Within GGA-PBE, a (110)-oriented surface of beta1-AlCu3 (6.2 Å film) is found to have a density of electronic states g(E) within roughly 0.2 eV on either side of the Fermi level of 0.323 states/eV per atom.